r2SCAN+rVV10 predicts that Hf0.5Zr0.5O2 + 9.38 at.% Zn (cation basis), orthorhombic Pbca, antipolar, with 4.69% of O sites empty to balance the dopant charge (stress-free, one quasi-random Zr15Hf14Zn3O61 cell) (remark: not checked against measurements) has an energy relative to the polar Pca21 phase of -9.2 meV per formula unit.

binary-encounter-Bethe (BEB) theory on Hartree-Fock orbitals with an ωB97M-V threshold gives gaseous GeMe2(tBu) (name: (tert-butyl)dimethylgermanium) (remark: not checked against measurements) a total electron-impact ionization cross section at 50 eV of 19.4 Å², a total electron-impact ionization cross section at 70 eV of 20.3 Å², a total electron-impact ionization cross section at 100 eV of 19.5 Å², a total electron-impact ionization cross section at 200 eV of 15.2 Å², a total electron-impact ionization cross section at 500 eV of 8.72 Å² and a total electron-impact ionization cross section at 1000 eV of 5.25 Å².

r2SCAN meta-GGA gives B in an interstitial position (B_{i}) in α-quartz O2Si (charge +1, C1 symmetry, atom: the defect's B, with 3 O as neighbours) (remark: the structure may be metastable in r2SCAN) a single-atom (Einstein) wavenumber (stiffest axis, with all other atoms held) of 1349 cm-1, a single-atom (Einstein) wavenumber (middle axis, with all other atoms held) of 945 cm-1 and a single-atom (Einstein) wavenumber (softest axis, with all other atoms held) of 550 cm-1.

B2GP-PLYP-D3(BJ)//ωB97X-D3(BJ) predicts that the gas-phase electron-impact dissociative ionization InCl(OH2) + e⁻ → Cl⁺ + In(OH2) + 2e⁻ (remark: not checked against measurements) has a thermochemical threshold energy at 0 K of 17.51 eV.

r2SCAN meta-GGA predicts that O vacancy with added S near the amorphous SiO2/amorphous InGaZnO4 interface (model 2) (0.5 Å into the amorphous InGaZnO4 from interface 2) (remark: one site in one model; the defect moves or rebonds away from this site; a lower structure may be missing; not checked against measurements) has a passivation reaction energy (negative if exothermic) exchanging atoms with orthorhombic S8 (Fermi level at mid-gap of amorphous InGaZnO4) of 1.36 eV and a passivation reaction energy (negative if exothermic) from H2S, releasing H2 (Fermi level at mid-gap of amorphous InGaZnO4) of 1.64 eV.

optB88-vdW//rev-vdW-DF2 predicts that the reaction acac* + N2H4* → Hacac* + NH2NH* on Cu(111) (Hacac: acetylacetone (enol), acac: acetylacetonate) (remark: not checked against measurements) has a reaction energy (each species adsorbed separately) of 0.02 eV.

r2SCAN on HSE06 geometries predicts that N in an interstitial position (N_{i}) in β-Ga2O3 in C2/m (charge +1, spin 1, about Cs symmetry, nucleus: N with 1 O at 1.22 Å and 2 Ga at 2.04 to 2.05 Å, part of the defect and with the most spin) (remark: in a test radical the isotropic part was over 25% off the all-electron value) has an isotropic ¹⁴N hyperfine coupling a of 30.5 MHz and an axial ¹⁴N hyperfine coupling b (A∥ = a + 2b) of -15.5 MHz.

r2SCAN+rVV10 on rescaled rev-vdW-DF2 geometries gives As in place of one Si atom 0.3 Å below the Si-terminated C49-TiSi2(021) surface (axes a < c < b) (remark: the same calculation in rev-vdW-DF2 missed its lab check on pure metals; the real surface would probably be partly covered by its own adatoms) a substitution energy (As taken from gaseous AsH3 minus 3/2 H2, Si returned to solid Si) of -1.71 eV and a segregation energy (from the like site 5.1 Å deep, negative if this site is favored) of -1.33 eV.

r2SCAN+rVV10 predicts that a surface W atom (bonded to 10 W, and to Cl of the adsorbate; level with the adsorbate-free surface's top heavy atom; one of 3 alike) beside intact adsorbed SiHCl3 on bare W(110) slab (coverage 0.88 per nm²) (remark: at best metastable, as a reacted form is lower) has a shortest bond length W-W of 2.71 Å, a longest bond length W-W of 3.19 Å and a bond length W-Cl (to the adsorbate) of 2.80 Å.

harmonic transition-state theory on rev-vdW-DF2 gives splitting of chemisorbed SiHI3 into adsorbed SiI3 and a hydrogen adatom on Si-terminated TaSi2(10-12) (remark: this method missed its lab check on barriers) a log10 of the forward rate constant in s⁻¹ (200 °C) of 11.3, a log10 of the forward rate constant in s⁻¹ (300 °C) of 11.6, a log10 of the forward rate constant in s⁻¹ (400 °C) of 11.8, a log10 of the backward rate constant in s⁻¹ (300 °C, per site at unit coverages) of 0.9 and a log10 of the reaction probability per collision from the gas (300 °C) of -0.3.

r2SCAN with half a core hole predicts that an O atom (neighbours Ga at 1.92 Å (which has 5 O), In at 2.12 Å (5 O), In at 2.22 Å (5 O), In at 2.43 Å (6 O)) in amorphous oxide with a metal composition of In:Ga:Zn = 10:1:1 (defect-free, quenched sample 2, 1 eV broadening, energy scale calibrated to ZnO's measured peak) (remark: not checked against measurements; a learned potential made the glass) has a peak cross-section of the O K-edge absorption (1st of 2 peaks) of 1.05 Mb and a peak cross-section of the O K-edge absorption (2nd of 2 peaks) of 1.01 Mb.

r2SCAN-D4//ωB97X-D3(BJ) predicts that the gas-phase electron-impact dissociative ionization LaOCl + e⁻ → Cl⁺ + LaO + 2e⁻ (remark: not checked against measurements) has a thermochemical threshold energy at 0 K of 18.01 eV.

ωB97M-V/C-PCM//B3LYP-D4 predicts that the aqueous cleavage of the Si-Cl bond of Si(SiH3)3-Cl (a cluster model of silicon after a halogen's etch) by OH⁻ (3 further explicit waters, etchant at 1 mol/L, direct path with no adduct) (remark: this method missed its lab check; the change with temperature is unreliable; rough, as its top isn't a saddle) has a log10 of the Eyring rate per bond in s⁻¹ (80 °C, 1 mol/L of etchant) of 5.0.

r2SCAN + a Boltzmann size-effect model gives AlLi2Pd in F-43m (averaged over orientations, single crystal with fully diffuse surfaces) (remark: not checked against measurements; its bulk resistivity comes from a calculation that missed its lab check) a thin-film resistivity at 295 K (5 nm thick) of 15.2 μΩ cm, a thin-film resistivity at 295 K (10 nm thick) of 11.4 μΩ cm, a thin-film resistivity at 295 K (20 nm thick) of 9.39 μΩ cm and a thin-film resistivity at 295 K (50 nm thick) of 8.18 μΩ cm.

RPBE//rev-vdW-DF2 gives adsorbed O atom on C-precovered Rh(111), C precoverage 4.0 × 10¹⁴ cm⁻² (1.01 nm² cell) (remark: the same calculation in rev-vdW-DF2 missed its lab check on clean surfaces) a formation energy (against H2O(g) and H2(g)) of 0.94 eV and a change in adsorption energy from the clean surface (positive if weaker) of 0.33 eV.

HSE06 hybrid DFT gives the complex formed by Ti replacing Hf and H in an interstitial position (Ti_{Hf}–H_{i}) in HfO4Zr in Pc (an ordered alloy, in its lowest form at each charge) (remark: not checked against measurements) a transition level above valence band (0/-2) of 4.27 eV, a pressure coefficient of the transition level's height above the valence band (0/-2) of 9 meV/GPa and a pressure coefficient of the transition level's depth below the conduction band (0/-2) of 2 meV/GPa.